compound  space group  case  functional  electron effective mass [m_e]
La2ScAlO6  P4/mmm  at 1.5 GPa  r2SCAN meta-GGA  0.58